DFT results

compound, symmetry, case, functional, remark, initial-state Hf 4f binding-energy shift from the perfect crystal (one atom 2.9 Å from the defect's centre) [eV], initial-state Hf 4f binding-energy shift from the perfect crystal (one atom 3.2 Å from the defect's centre) [eV], initial-state Hf 4f binding-energy shift from the perfect crystal (one atom 3.4 Å from the defect's centre) [eV]
monoclinic HfO2, P21/c, "Ti on Hf's site next to interstitial H, charge +1", DFT-r2SCAN, "such values missed their lab check, which had only other elements; the frozen core may make Hf's shifts 10 to 20% too large", 0.37, 0.41, 0.10